molybdenum occupying one tungsten site in a single layer of 2H-WS2 in vacuum with both in-plane lattice constants reduced by 2% / DFT-HSE06 / lowest-energy charge state for a mid-gap Fermi level 0.00 e / sole stable charge state 0.00 e
As adatom on free-standing monolayer 2H-MoS2 / DFT-HSE06 (remark: a charge is only barely stable) / lowest-energy charge state for a mid-gap Fermi level 0.00 e / maximum stable defect charge q_max 1 e / lowest thermodynamically stable charge state -1 e
Au adatom on freestanding monolayer 2H-WSe2 under 4% biaxial tensile strain / rev-vdW-DF2 / lowest-energy charge state for a mid-gap Fermi level 0.00 e
free-standing GaS monolayer with Sb at the S site / dielectric-dependent range-separated hybrid r2SCAN / lowest-energy charge state for a mid-gap Fermi level -1 e / maximum stable defect charge q_max 1 e / lowest thermodynamically stable charge state -1 e
Cr at the Mo site of a free-standing 2H-phase Janus MoSSe monolayer / DFT-HSE06 / lowest-energy charge state for a mid-gap Fermi level 0.00 e / maximum stable defect charge q_max 0.00 e / lowest thermodynamically stable charge state -1 e
adatom of Al on free-standing puckered monolayer SnSe / DFT-HSE06 / lowest-energy charge state for a mid-gap Fermi level 1 e / maximum stable defect charge q_max 1 e / lowest thermodynamically stable charge state -1 e
Fe on Te's site in free-standing monolayer 2H-MoTe2 / DFT-HSE06 / lowest-energy charge state for a mid-gap Fermi level 0.00 e / maximum stable defect charge q_max 1 e / lowest thermodynamically stable charge state -1 e
F on Sb's site in free-standing monolayer antimonene (buckled honeycomb) / dielectric-dependent range-separated hybrid r2SCAN / lowest-energy charge state for a mid-gap Fermi level 0.00 e / maximum stable defect charge q_max 0.00 e / lowest thermodynamically stable charge state -1 e
B interstitial inside the layer of free-standing monolayer 1T-PtSe2 / dielectric-dependent range-separated hybrid r2SCAN / lowest-energy charge state for a mid-gap Fermi level 0.00 e / maximum stable defect charge q_max 1 e / lowest thermodynamically stable charge state -1 e
free-standing GaSe monolayer with Si at the Se site / rev-vdW-DF2 / lowest-energy charge state for a mid-gap Fermi level 0.00 e
Os_Pd in free-standing monolayer penta-PdSe2 / r2SCAN+rVV10 / lowest-energy charge state for a mid-gap Fermi level 0.00 e